Simulation summary

formula, symmetry, case, theory, remark, result, expt.
rutile (titanium dioxide), -, -, SevenNet-0+D3(BJ) (machine-learned potential), -, formation energy from the elements -3.1 eV atom⁻¹, "formation enthalpy -932 kJ/mol (rutile, 298 K)"
CoFeGaMn, F-43m, "neutral Fe antisite on the Ga site (FeGa), 32-atom cell, chemical potentials of the pure elements", MACE-MPA-0 (machine-learned potential), -, formation energy E_f 0.9 eV, -
Al3Ga2, C2/m, -, DFT (PBEsol), doubtful, electronic density of states near the Fermi level (within about 0.4 eV) 0.357 states/eV per atom, -
AgAsBiI, R3m, -, DFT (PBEsol), doubtful, theoretical HOMO-LUMO energy gap ΔEHL 0.119 eV, -
SSb2Te2, C2/m, -, HSE06@PBE, -, theoretical bandgap energy 0.4 eV, -
Tl4CdOCl4, I4/mmm, "neutral Tl vacancy, 30-atom cell, from the pure elements", SevenNet-0 (machine-learned potential), doubtful: it includes the strain energy of another functional's geometry, formation energy E_f 0.7 eV, -
O4TiV, I-4m2, -, DFT (PBE), -, formation energy from the elements -2.7 eV atom⁻¹, -
C2Hf5N6Zr3, Pm, -, revTPSS, doubtful: it includes the strain energy of another functional's geometry, formation energy from the elements -1.7 eV atom⁻¹, -
zirconium titanate (ZrTiO4), Pc, "(010) surface plane, 9.9 Å slab", DFT-LDA, -, ionization potential 7.9 eV, -
niobium tetrachloride (NbCl4), C2/m, "Te incorporated on the Cl sublattice (TeCl) (site 1 of 3), substituted fraction x = 1/24", PBE+D3(BJ), -, a-axis length 11.87 Å; b 6.835 Å; lattice constant c 8.218 Å; average of the 2 shortest interatomic distances from the doping site 2.691 Å; relative change in mean atomic volume 2.089 %, -
GeHf2O8Si, I-4m2, "neutral vacancy on the O sublattice (VO) (next to 1 Si), 36-atom supercell", HSE06@PBE, -, theoretical largest Eg near the Fermi energy 3.829 eV; theoretical HOMO-LUMO energy gap ΔEHL 3.829 eV, -
Hf2S4Se2Zr, C2/m, "2D form, thickness 1 layer", MACE-MPA-0+D3(BJ) (machine-learned potential), -, cleavage energy Ecl 0.4 J/m2, -
AlInSb2, R3m, "(11-20) surface plane, 9.0 Å slab", PW91, doubtful: it includes the strain energy of another functional's geometry, surface energy σ 0.4 J/m2, -
GaInN2, P3m1, "neutral vacancy on the In sublattice (VIn) (site 2 of 2), 32-atom cell, chemical potentials of the pure elements", DFT (PBE), doubtful: it includes the strain energy of another functional's geometry, formation energy E_f 5.1 eV, -
vanadium dioxide (VO2), -, "(100)-oriented film, ca. 9 Å thick, outermost oxygen exchanged for selenium", AM05, -, electronic density of states near the Fermi level (within about 0.2 eV) 0.465 states/eV per atom; spin polarization ratio near the Fermi energy 73.60 %; max. atomic spin moment ms 1.412 μB, -
ZrO2, P42/nmc, "(100) surface, 5.4 Å film", DFT-LDA, -, theoretical bandgap energy 2.4 eV, "bulk ZrO2 (tetragonal, P42/nmc): band gap 5.8 eV"